Computed values

With r²SCAN, we obtain for Ru on the Si site at the (101) twin boundary in MnP-type NiSi (solute concentration per unit boundary area: 0.99 nm⁻²) (remark: not checked against measurements; a lower structure may exist) a segregation energy from the same sort of site in bulk NiSi (negative if bound) at the most stable site of -1.33 eV.